Computed values

r2SCAN run on Cs2Sr3I8 (R-3m, rhombohedral) finished: net spin moment = 0.00 μB/atom
r2SCAN run on Sr2N (R-3m, rhombohedral) finished: net spin moment = 0.00 μB/atom
r2SCAN run on CsCdNbS4 (I-4, tetragonal) finished: net spin moment = 0.00 μB/atom
r2SCAN run on CsPd2F6 (Imma, orthorhombic) finished: net spin moment = 0.00 μB/atom
r2SCAN+U run on Hg2Ni3F15 (P1) (remark: the magnetic order is undecided) finished: net spin moment = 0.05 μB/atom
r2SCAN run on LiScPb (F-43m, cubic) finished: net spin moment = 0.00 μB/atom
PBEsol run on K2AgRhF6 (Cc, monoclinic) finished: net spin moment = 0.00 μB/atom
HSE06 run on KErO2 (R-3m, rhombohedral) (remark: 4f moments left out) finished: net spin moment = 0.00 μB/atom